MACE-MPA-0 (machine-learned potential) run on Ti₅MoRu₄ [#123], [001]–[110] shear strain: +1.5% finished: energy relative to the unstrained cell = 0.703 meV/atom, shear stress = 1.015 GPa
r²SCAN run on Ca₃NiMnO₆ [#167] (remark: not the ground state; doubtful: two programs disagree under PBEsol) finished: median energy of the optical transitions = 6.900 eV
PBEsol run on Rh₂Ni [#164] finished: lowest optical phonon at the zone centre (negative if imaginary) = 117.0 cm⁻¹
r²SCAN run on AgTaNbSb₃ [#24], using the CuTaNbSb₃ cell parameters finished: mean distance to the nearest neighbour = 2.782 Å, mean distance from the Ag site to its 8 nearest neighbours = 2.787 Å
HSE06 run on Al₂Ge₂O₇ [#15] finished: calculated smallest direct gap = 5.620 eV
LDA run on CrMnPt6 [P4/mmm] finished: density of states within about 0.2 eV of the Fermi level = 1.123 states/eV per atom, spin polarisation near the Fermi level = 54.10 %, largest spin moment on one atom = 3.553 μB
LDA run on C₃₀H₁₆N₉ [#2] finished: largest spin moment on one atom = 0.001 μB
r2SCAN+rVV10 run on MgSnS₃ [#148] finished: hole mass (harmonic mean over directions) = 0.801 m_e
SevenNet-0 (machine-learned potential) run on MgHfPd2 [Fm-3m] finished: shear modulus (Hill average) = 14.59 GPa, Young's modulus (Hill average) = 42.12 GPa, elastic constant C11 = 129.6 GPa, elastic constant C12 = 121.8 GPa, elastic constant C44 = 32.25 GPa, Poisson's ratio (Hill average) = 0.444
RPA@r2SCAN run on TiAuZn2 [P4/mmm] finished: formation energy = -0.23 eV per atom
PBEsol run on tungsten bronze K₂LaNb₅O₁₅, -2.4% equibiaxial strain in (001) finished: volume = 12.9 Å³ per atom
PBE+U run on MnFeO₂F₂ [#26] finished: largest spin moment on one atom = 4.290 μB
PBEsol run on In₄NAsBi₂ [#156] finished: density of states within about 0.2 eV of the Fermi level = 0.361 states/eV per atom
TM run on AgPS [#62], external pressure of 1 GPa finished: calculated smallest direct gap = 0.337 eV
SevenNet-l3i5 (machine-learned potential) run on Ag₄BaAs₂ [#166] finished: shear modulus (Hill average) = 9.42 GPa, Young's modulus (Hill average) = 26.67 GPa, elastic constant C11 = 91.98 GPa, elastic constant C12 = 55.52 GPa, elastic constant C13 = 29.30 GPa, elastic constant C33 = 74.70 GPa
PBEsol run on YInPt2O7 [Imma] finished: volume = 11.6 Å³ per atom